With transition-state theory on HSE06-D3(BJ)//r2SCAN+rVV10, we obtain for the reaction [C2F3O2]* + MoO2Cl2 → Cl* + [C2F3O2]MoO2Cl at a full inhibitor layer of CF3COOH (bound by CF3COOH + OH* → C2O2F3* + H2O; 3.4 per nm²) on a-SiO2 slab with 4.1 surface OH per nm² (1.45 nm² cell, gas at 10 Pa) (remark: not checked against measurements; one patch of a glass that a learned potential made; the slab has a lower form; with estimated vibrations) a log10 of net reaction events per site per second at 250 °C, disregarding competing reactions of -15.1, a log10 of net reaction events per site per second at 400 °C, disregarding competing reactions of -12.0 and a log10 of net reaction events per site per second at 550 °C, disregarding competing reactions of -10.0.